- C6H6BFO2 (P21/c): r²SCAN+rVV10 energy above hull 225 meV/atom, cohesive energy 5.17 eV/atom, density 1.59 g/cm³
- CuC₅O₂N₂H₃Br (Pmc2₁): r²SCAN+rVV10 energy of formation -0.26 eV/atom
- calcium amidoborane (CaB₂N₂H₁₀) (C2): r²SCAN+rVV10 computed band gap 4.16 eV
- InIr₂Sr₆ (Immm): DFT (r2SCAN) electrons per atom (filled shells, Ir 5d) 8.7, band centre from the Fermi level (filled shells, Ir 5d) -1.86 eV, electrons per atom (filled shells, In 5s) 1.7, band centre from the Fermi level (filled shells, In 5s) -4.98 eV, electrons per atom (filled shells, In 5p) 3.4, band centre from the Fermi level (filled shells, In 5p) -0.84 eV